DFT results

compound; system; method; remark; impurity segregation energy with respect to the substitutional position in bulk Mo (negative = attractive) [eV]
Fe at the bcc Mo Σ5 (210)[001] symmetric tilt GB; Mo substitutional site, 0.5 Å off the boundary plane, 1 solute/0.89 nm²; r2SCAN; this method missed its lab check; -0.60